| Compound | Case | Theory | Remark | in-plane IR intensity per cell (x + y) [km/mol] |
|---|---|---|---|---|
| α-cristobalite SiO$_{2}$(101) surface with 4.9 single silanol groups per nm² | band of the O-H stretch of weakly hydrogen-bonded OH bonded to Si (the higher in wavenumber of 2 such; 3 modes per cell) at the reacting site before the step O-H* + HfCl4 → O-HfCl3* + HCl, simulation cell of 1.6 nm² | PBEsol | not checked against measurements; rough, from few k-points | 1200 |